Calculated properties

compound	symmetry	method	formation energy [eV/atom]
trigonal CdMg$_2$SeTe$_2$	P3m1	GGA-PBEsol	-0.78